With HSE06+D3, we obtain for C14H12Br4 (space group P-1) a longest distance from H to its first shell of neighbours of 1.087 Å.

Calculations on C20H10N4O2 (space group P-1) (at 3 GPa) with r2SCAN+D3(BJ) yield a longest distance from H to its first shell of neighbours of 1.083 Å and a change in volume of -11.57 %.

Calculations on C3H6NSb (space group C2/c) (pressure: 1 GPa) with r2SCAN+D3(BJ) yield a longest distance from H to its first shell of neighbours of 1.087 Å and a change in volume of -7.838 %.

Calculations on C8H18N4O6 (space group P2_1/c) (pressure: 0.5 GPa) with r2SCAN+D3(BJ) yield a longest distance from H to its first shell of neighbours of 1.093 Å and a change in volume of -3.132 %.